DFT results

According to HSE06, K2AgBi (Cmcm) has a computed largest energy gap near the Fermi level of 1.161 eV and a computed energy gap between occupied and unoccupied states of 1.161 eV. At the mBJ level, N_O (site 3 of 4) in Y2TaNbO8 (P2) (x_N = 6.25%) (remark: doubtful) shows a computed largest energy gap near the Fermi level of 2.715 eV.